Computed values

near-interface O vacancy in SiO2/Si(110), 0.7 Å from interface 1 in a-SiO2, coordinated by 2 Si by HISS (remark: one site in one model; shallow levels aren't counted) -> Fermi-level-independent charge state within the band gap of Si 0.00 e
splitting of (CH3)2NNH2* into N(CH3)2* and NH2* on the (111) face of iridium with preadsorbed chlorine at 7.8 × 10¹⁴ cm⁻², slab cell with a surface area of 1.03 nm² by rev-vdW-DF2 (remark: the barrier may be too high, as the path starts above the reactants' lowest state; the saddle has no imaginary mode on a rigid slab; the layer rearranges into a higher form than its reference, and a lower one may exist; the search may have missed a lower arrangement of the layer) -> d(N–N) at the saddle point for the bond being cleaved 2.48 Å, Q_ads^TS (Bader, net) -0.06 e, ZPE(TS) − ZPE(reactant state) -0.11 eV